First-principles data

CaGa2Si2As2 (R-3m)
functional: r2SCAN+rVV10
largest principal effective mass of holes: 0.39 mₑ
splitting between the top two valence bands at the VBM: 1.13 eV
closest approach in energy of the top valence band to the next lower band around the VBM: 1.03 eV
splitting between the spin-up and spin-down valence band maxima: 0.00 eV

O₃SnTi (No. 163)
functional: r2SCAN meta-GGA
largest principal effective mass of holes: 0.52 mₑ
splitting between the top two valence bands at the VBM: 1.00 eV
closest approach in energy of the top valence band to the next lower band around the VBM: 0.60 eV
splitting between the spin-up and spin-down valence band maxima: 0.00 eV

As₈Se₃Si₆ (No. 157)
functional: r2SCAN+D4
largest principal effective mass of holes: 1.40 mₑ
splitting between the top two valence bands at the VBM: 0.77 eV
closest approach in energy of the top valence band to the next lower band around the VBM: 0.67 eV
splitting between the spin-up and spin-down valence band maxima: 0.00 eV

Br₅Sn₂Tl (No. 140)
functional: r2SCAN+rVV10
largest principal effective mass of holes: 1.67 mₑ
DOS effective mass m_d* for holes: 5.44 mₑ
splitting between the top two valence bands at the VBM: 0.17 eV
closest approach in energy of the top valence band to the next lower band around the VBM: 0.03 eV
splitting between the spin-up and spin-down valence band maxima: 0.00 eV